Computed values

Task: estimate the PBEsol+DMFT result for Ru2IrCo2 [Cm].
Answer: long-time d-shell moment in the paramagnet (maximum over sites) 0.525 μB, max. d-shell μ_inst 1.575 μB and ratio of the quasiparticle effective mass to the band mass 1.559

Task: estimate the PBEsol+DMFT result for IrRh2Co2Ni3 [Fmmm].
Answer: long-time d-shell moment in the paramagnet (maximum over sites) 1.093 μB, max. d-shell μ_inst 1.729 μB and ratio of the quasiparticle effective mass to the band mass 2.227

Task: estimate the PBEsol+DMFT result for arsenopyrite-type FeAsTe.
Answer: long-time d-shell moment in the paramagnet (maximum over sites) 0.000 μB and max. d-shell μ_inst 1.614 μB

Q: What does PBEsol+DMFT give for Tl2MnSnCl6 [R-3, #148] (remark: not the ground state)?
A: The long-time d-shell moment in the paramagnet (maximum over sites) is 4.825 μB and the max. d-shell μ_inst is 4.843 μB.

Q: What does PBEsol+DMFT give for a Se-on-O substitution in Li2CuO2 [C2/m, #12] (on 1 of 12 sublattice sites)?
A: The long-time d-shell moment in the paramagnet (maximum over sites) is 0.856 μB and the max. d-shell μ_inst is 0.950 μB.

Q: What does PBEsol+DMFT give for HfCo4Ag [F-43m, #216]?
A: The long-time d-shell moment in the paramagnet (maximum over sites) is 0.607 μB and the max. d-shell μ_inst is 1.541 μB.

Q: What does PBEsol+DMFT give for NbCoAl5 [P4/mmm, #123]?
A: The long-time d-shell moment in the paramagnet (maximum over sites) is 0.132 μB, the max. d-shell μ_inst is 1.728 μB and the ratio of the quasiparticle effective mass to the band mass is 1.105.

Task: estimate the PBEsol+DMFT result for FePdAl2 [P4/mmm, #123].
Answer: long-time d-shell moment in the paramagnet (maximum over sites) 0.138 μB, max. d-shell μ_inst 1.595 μB and ratio of the quasiparticle effective mass to the band mass 1.202

Task: estimate the PBEsol+DMFT result for a (110) film of Ti5In4 (about 7 Å thick).
Answer: long-time d-shell moment in the paramagnet (maximum over sites) 0.478 μB, max. d-shell μ_inst 1.727 μB and ratio of the quasiparticle effective mass to the band mass 1.284

Task: estimate the PBEsol+DMFT result for the (101) surface of RhIn2 [I4/mcm, #140] (film 4.3 angstroms in thickness).
Answer: long-time d-shell moment in the paramagnet (maximum over sites) 0.044 μB and max. d-shell μ_inst 1.133 μB

Task: estimate the PBEsol+DMFT result for GdFe2B2 [I4/mmm, #139].
Answer: long-time d-shell moment in the paramagnet (maximum over sites) 0.439 μB, max. d-shell μ_inst 1.745 μB and ratio of the quasiparticle effective mass to the band mass 1.546

Task: estimate the PBEsol+DMFT result for NbV2S6 [P-31m].
Answer: long-time d-shell moment in the paramagnet (maximum over sites) 0.751 μB, max. d-shell μ_inst 1.924 μB and ratio of the quasiparticle effective mass to the band mass 1.607